Calculated properties

B3LYP-D4/C-PCM with no outer waters run on aqueous [Au(CH2N5)(H2O)], linear, singlet, ligand bound by 1 ring N; ligand, in any protonation state: 5-aminotetrazolate finished: bond distance between the gold centre and the N donor in the ligand ring = 1.999 Å, d(Au–OH2) = 2.090 Å
B3LYP-D4/C-PCM with no outer waters run on aqueous [Au(C3H4N2)(OH)(H2O)2]²⁺, square planar, singlet, ligand bound by 1 ring N, protonated at ring N; ligand, in any protonation state: imidazole finished: bond distance between the gold centre and the N donor in the ligand ring = 1.979 Å, Au–OH bond length = 1.942 Å, shortest Au–OH2 bond length = 2.061 Å, d_max(Au–OH2) = 2.080 Å